First-principles data

reaction Ru(acac)* + O* → Ru(CH3C(O)CHC(CH2)O)* + OH* on Ru(10-11), acac: acetylacetonate by harmonic transition-state theory on optB88-vdW//rev-vdW-DF2 (remark: the same calculation in rev-vdW-DF2 missed its lab check on barriers; close to its periodic image, so may depend on the cell's size; the barrier may be too low, as DFT didn't follow the whole path) => log₁₀(k_1/s⁻¹), forward step, per site with θ = 1 for each adsorbed reactant, T = 200 °C 1.9, log₁₀(k_1/s⁻¹), forward step, per site with θ = 1 for each adsorbed reactant, T = 300 °C 3.8, log₁₀(k_1/s⁻¹), forward step, per site with θ = 1 for each adsorbed reactant, T = 400 °C 5.1